Calculated properties

Crystal; Symmetry; System; Method; Remark; Result
wolfram; Im-3m; Ar–vacancy complex, Ar coordinated by 14 W, vacancy formation energy included, referenced to Ar gas; r2SCAN+rVV10 on rescaled r2SCAN geometries; not checked against measurements; "heat of solution without zero-point correction 9.91 eV; ZPE-corrected solution energy (ZPE from r2SCAN) 9.94 eV"
tungsten mononitride; Pm-3m; Hf substitutional on W, Δμi ≤ 0 and vacancy E_f ≥ 0 as the only bounds on the rich limits, no limits from other compounds; PBEsol on r2SCAN geometries; not checked against measurements; "defect formation energy of dissolved Hf, W-rich chemical potentials, bulk Hf reference -0.90 eV; defect formation energy of dissolved Hf, N-rich chemical potentials, bulk Hf reference -1.99 eV"
ruthenia; P42/mnm; C at a vacancy trap on the Ru sublattice, C coordinated by 3 O, vacancy formation energy included, C from CH4 releasing H2, removed Ru referenced to elemental Ru; RPBE on rescaled r2SCAN geometries; "not checked against measurements; run without spin, though r2SCAN would give the crystal moments"; "heat of solution without zero-point correction 2.79 eV; ZPE-corrected solution energy (ZPE from r2SCAN) 2.33 eV"
V2N; P-31m; O trapped at a vacancy of N, the lowest of the inequivalent N sites, O next to 6 V, including the vacancy's formation, O taken from H2O with release of H2, removed N referred to the pure element; PBEsol on rescaled r2SCAN geometries; not checked against measurements; "heat of solution without zero-point correction 1.98 eV; ZPE-corrected solution energy (ZPE from r2SCAN) 1.77 eV"
amorphous W50Si20N30 with one added Nb atom; -; initially placed in the largest voids and relaxed, averaged over sites; RPBE on r2SCAN geometries; "not checked against measurements; a learned potential made the glass; an estimate, as the glass settled further at some sites"; E_sol (ref. bulk Nb) -0.46 eV
titanium diboride; P6/mmm; vanadium substitutional on Ti; DFT-r2SCAN; "not checked against measurements; may not be converged with the cell's size"; defect formation energy of dissolved V, chemical potentials fixed by bulk V and bulk Ti 1.10 eV
IrAl; Pm-3m; La substitutional on Al; PBEsol on r2SCAN geometries; not checked against measurements; defect formation energy of dissolved La, chemical potentials fixed by bulk La and bulk Al 4.04 eV
trimolybdenum silicide; Pm-3n; Os substitutional on Si, Δμi ≤ 0 and vacancy E_f ≥ 0 as the only bounds on the rich limits, no limits from other compounds; optB86b-vdW on r2SCAN geometries; not checked against measurements; "defect formation energy of dissolved Os, Mo-rich chemical potentials, bulk Os reference 0.52 eV; defect formation energy of dissolved Os, Si-rich chemical potentials, bulk Os reference 1.74 eV"
ruthenium monosilicide; Pm-3m; Ta substitutional on Si; optB86b-vdW on r2SCAN geometries; "not checked against measurements; may not be converged with the cell's size"; defect formation energy of dissolved Ta, chemical potentials fixed by bulk Ta and bulk Si 0.86 eV
amorphous MoN with one added Sn atom; -; initially placed in the largest voids and relaxed, averaged over sites; PBEsol on r2SCAN geometries; "not checked against measurements; a learned potential made the glass"; E_sol (ref. bulk Sn) 1.08 eV
hafnium(IV) carbide; Fm-3m; Ru substitutional on C, Δμi ≤ 0 and vacancy E_f ≥ 0 as the only bounds on the rich limits, no limits from other compounds; RPBE on r2SCAN geometries; not checked against measurements; "defect formation energy of dissolved Ru, Hf-rich chemical potentials, bulk Ru reference 5.48 eV; defect formation energy of dissolved Ru, C-rich chemical potentials, bulk Ru reference 6.60 eV"
iridium(IV) oxide; P42/mnm; Co interstitial; PBEsol on r2SCAN geometries; not checked against measurements; solution energy of Co relative to bulk Co 2.76 eV
amorphous Na2Si2O5 with one added Mo atom; -; charge state +2, EF at midgap, averaged over the lowest-energy site of each cell; HSE06 on r2SCAN geometries; "not checked against measurements; a learned potential made the glass"; solution energy relative to a free Mo atom -3.80 eV
amorphous TeO2 with one added Rh atom; -; charge state +3, EF at midgap, averaged over the lowest-energy site of each cell; r2SCAN+rVV10 on r2SCAN geometries; "not checked against measurements; a learned potential made the glass"; "E_sol (ref. bulk Rh) 1.59 eV; solution energy relative to a free Rh atom -4.20 eV"